Calculated properties

DFT-PBEsol run on L12 CrPt3 [No. 221], Pt-site Fe, 1 in 24 finished: a = 3.854 Å, average nearest-neighbor distance at the 12-coordinate dopant site = 2.693 Å, change in cell volume per atom = -0.621 %
optPBE-vdW run on Ti3Ru8Al5 [I4mm] finished: near-Fermi-level density of states (DOS, window half-width ≈ 0.4 eV) = 0.685 states/eV per atom
DFT (r2SCAN) run on fcc Au, Ca at a substitutional site, 3.7% Ca finished: near-Fermi-level density of states (DOS, window half-width ≈ 0.4 eV) = 0.301 states/eV per atom
GAM run on hexagonal Y3NiAl3Ge2 [No. 189], (10-10) facet, 17.9 Å film finished: near-Fermi-level density of states (DOS, window half-width ≈ 0.2 eV) = 0.430 states/eV per atom
DFT (LDA) run on monoclinic ZrSn3S7Se [No. 6], neutral S vacancy (site 3 of 7), 36-atom cell finished: calculated largest gap near EF = 0.583 eV, calculated energy of the lowest unoccupied state relative to the highest occupied state = 0.583 eV
PBEsol+D3 run on monoclinic ordered BaGaAlSe3.5S0.5 [No. 8] (remark: doubtful: it includes the strain energy of another functional's geometry) finished: BaGaAlS4–BaGaAlSe4 mixing energy (P4/nbm endmembers as reference) = 1.909 meV/atom
DFT (r2SCAN) run on V3Au2 [I4/mmm], (110) surface, 4.3 Å film finished: workfunction = 4.5 eV
PET-OMat-S (machine-learned potential) run on Ti3Ru2Pt [P4/mmm] finished: enthalpy of formation = -0.7 eV/atom
BEEF-vdW run on monoclinic ScBiS3 [No. 11] finished: directional harmonic mean hole mass ⟨1/mh*⟩⁻¹ = 0.740 mₑ
optB88-vdW run on trigonal Ca3Al3Si2NbO14 [No. 150], Al-site Co, 1 in 6 finished: calculated energy of the lowest unoccupied state relative to the highest occupied state = 0.225 eV
hybrid DFT (HSE06) run on orthorhombic ordered In0.25Ga0.5Al0.25As [No. 38] finished: calculated largest gap near EF = 1.224 eV, calculated energy of the lowest unoccupied state relative to the highest occupied state = 1.224 eV
DFT (r2SCAN) run on rhombohedral Sc7NiCl12 [No. 148], Sc-site Zr (next to 6 Cl), 1 in 14 finished: substitutional energy = 1.8 eV
DFT-PBEsol run on tetragonal Sc3BiTe2 [No. 139] finished: V/N = 25 Å3/atom
r2SCAN+D3(BJ)-ATM run on Mg2ZnN2 [C2/m] (remark: doubtful) finished: directional harmonic mean hole mass ⟨1/mh*⟩⁻¹ = 1.578 mₑ
DFT (r2SCAN) run on tetragonal Cs3MnF7 [No. 127], Cs-site K (10-fold site), 1 in 12 finished: net spin magnetic moment per cell = 12 μB, max. atomic spin moment ms = 2.573 μB
r2SCAN+D3(BJ) run on orthorhombic VSe5 [No. 63] finished: V/N = 24 Å3/atom